Simulation summary

| compound | space group | case | method | specific surface energy [J m-2] |
|---|---|---|---|---|
| CrMoCN (11-20) | #156 | 7.0 Å film | PET-OMat-S (machine-learned potential) | 2.12 |